Task: estimate the PBEsol result for the point defect P_C in Si3CGe2 (I-4m2, #119) (1 out of 5) (remark: doubtful: it includes the strain energy of another functional's geometry).
Answer: substitutional energy -2.24 eV

Task: estimate the PBE result for the point defect Mo_W (site 2 of 4) in ordered WGe0.75Si1.25 (Cm, #8) (1 out of 12) (remark: doubtful: it includes the strain energy of another functional's geometry).
Answer: substitutional energy -0.59 eV

Task: estimate the r²SCAN result for Ga substituting for Al (site 3 of 4) in TiTaAl4 (Amm2) (1 in 24) (remark: doubtful: it includes the strain energy of another functional's geometry).
Answer: substitutional energy 0.15 eV

Q: What does optB88-vdW give for the point defect Cd_In (site 3 of 3) in ordered In1.5Al0.5O3 (R3, #146) (1 out of 12) (remark: doubtful: it includes the strain energy of another functional's geometry)?
A: The substitutional energy is 2.56 eV.